First-principles data

[PBEsol ΔSCF on r2SCAN+rVV10 geometries] pristine Cu(111), surface Cu atom (bonded to 9 Cu, and to Cl of the adsorbate; 0.1 Å above the adsorbate-free surface's top heavy atom; one of 3 alike) beside intact adsorbed TaCl5, coverage 1.14 × 10¹⁴ cm⁻² (remark: its lab check passed, but had no case like this): Cu 2p3/2 core-electron binding energy (CEBE) from EF on a scale anchored to one measured line = 932.69 eV, Cu 2p3/2 chemical shift referenced to the substrate's own Cu 2p3/2 line = -0.12 eV
[scalar-relativistic r2SCAN] Cr–Tc pair (neutral atoms, isolated), lowest electronic state found, unrestricted calculation: net number of unpaired electrons at 0.25 Å = 1, net number of unpaired electrons at 0.3 Å = 1, net number of unpaired electrons at 0.35 Å = 1, net number of unpaired electrons at 0.4 Å = 1, net number of unpaired electrons at 0.45 Å = 1, net number of unpaired electrons at 0.5 Å = 3
[CCSD(T)//ωB97X-D3(BJ)] the gas-phase dissociative electron attachment e⁻ + CO2 → CO + O⁻ (remark: not checked against measurements): 0 K thermochemical limit for the reaction = 3.96 eV
[r2SCAN+rVV10] 16-cation-layer rutile (P42/mnm) SnO₂(001) slab in vacuum, no adsorbates (remark: not checked against measurements): avg. cation Bader charge, cation layer no. 1 from surface, avg. of both faces = 2.35 e, avg. cation Bader charge, cation layer no. 2 from surface, avg. of both faces = 2.58 e, avg. cation Bader charge, cation layer no. 3 from surface, avg. of both faces = 2.60 e, avg. cation Bader charge, cation layer no. 4 from surface, avg. of both faces = 2.60 e, avg. cation Bader charge, cation layer no. 5 from surface, avg. of both faces = 2.60 e, avg. cation Bader charge, cation layer no. 6 from surface, avg. of both faces = 2.60 e
[r2SCAN+rVV10] unsupported (101) nanosheet comprising 8 cationic layers of orthorhombic Pca21-ZrO₂, polar axis [001], H₂O-covered surfaces (1 H₂O/37 Å² each) (remark: not checked against measurements; it may have no barrier to the lower form; only metastable): effective coordination number CN_eff for cation plane 1, starting from the surface with positive polarization charge = 5.4, effective coordination number CN_eff for cation plane 2, starting from the surface with positive polarization charge = 6.7, effective coordination number CN_eff for cation plane 3, starting from the surface with positive polarization charge = 6.7, effective coordination number CN_eff for cation plane 4, starting from the surface with positive polarization charge = 6.6, effective coordination number CN_eff for cation plane 5, starting from the surface with positive polarization charge = 6.4, effective coordination number CN_eff for cation plane 6, starting from the surface with positive polarization charge = 6.6
[scalar-relativistic LDA] Ca–Co pair (neutral atoms, isolated), most stable electronic state found, E = 0 for the dissociated atoms (remark: not checked against measurements): interaction energy at a separation of 0.2 Å = 10110.3 eV, interaction energy at a separation of 0.25 Å = 6251.1 eV, interaction energy at a separation of 0.3 Å = 4009.7 eV, interaction energy at a separation of 0.35 Å = 2683.5 eV, interaction energy at a separation of 0.4 Å = 1876.4 eV, interaction energy at a separation of 0.45 Å = 1365.0 eV
[optB88-vdW//r2SCAN+rVV10] methylated amorphous SiO2 (a model of SiOCH), with 2.8 Si-CH3 and 1.4 OH per nm², reaction O-H* + RuO4 → O-RuO3(OH)*, 1.45 nm² cell (remark: r2SCAN+rVV10 missed its lab check on barriers; a lower, reacted state exists; one patch of a glass that a learned potential made; the slab may have a lower form): reaction barrier from the adsorbed state = 1.38 eV
[HSE06 on r2SCAN geometries] 3C-SiC (F-43m) with Te on 3.7% of the C sites (1.8×10²¹ cm⁻³), periodic array of neutral dopants, at the undoped r2SCAN lattice, no spin-orbit coupling (remark: not checked against measurements; one dopant per cell can't show mixed charge states): number of free electrons per dopant atom = 2
[r2SCAN-D4//ωB97X-D3(BJ)] appearance of H⁺ from gaseous TeH(NCO) under electron impact (co-products: Te(NCO) + 2 e⁻) (remark: not checked against measurements): 0 K thermochemical limit for the reaction = 16.13 eV
[r2SCAN on r2SCAN+rVV10 geometries] bare monoclinic HfO2(001), surface O atom (bonded to 3 Hf; 2.5 Å below the adsorbate-free surface's top heavy atom) beside reacted H2O (split into OH (on Hf) and H (on O)), coverage 0.95 per nm² (remark: the surface is metastable, as it has a lower form; other products may be lower): ground-state partial charge on O from Bader analysis = -1.33 e, final-state partial charge on O from Bader analysis, including the charge of the core hole = -0.81 e
[LAK on r2SCAN geometries] Si3Ge (P-4m2) with In on 1.04% of the Si sites (3.8×10²⁰ cm⁻³), ordered alloy, periodic array of neutral dopants, site beside 2 Si and 2 Ge, at the undoped r2SCAN lattice, site symmetry mm2, no spin-orbit coupling (remark: the same calculation in HSE06 missed its lab check; another form is close in energy, and other methods may prefer it): calculated carrier-induced bandgap shift at matched hole density (undoped host, uniform neutralising background) = 0.007 eV, optical effective mass of the undoped host with the same number of holes in a jellium background = 0.340 m_0, unscreened plasmon energy of the undoped host at matched hole density in a homogeneous neutralizing background = 1.24 eV
[HISS] substitutional nitrogen impurity (N_O) in amorphous In-Ga-Zn-O of composition In:Ga:Zn = 2:3:1, at an O site with original bond lengths of 1.84 and 1.87 Å (Ga–O) and 2.07 Å (In–O) (remark: a learned potential made the glass; not checked against measurements, and a related check on crystals missed; one site in one model): energy of the oxygen vacancy filling reaction with half a molecule of N₂ (defect charge 0 unfilled and -1 filled, Fermi level at the conduction band minimum, negative if favoured) = -0.50 eV, energy of the oxygen vacancy filling reaction with half a molecule of N₂ (defect charge +2 unfilled and -1 filled, Fermi level at the conduction band minimum, negative if favoured) = -3.03 eV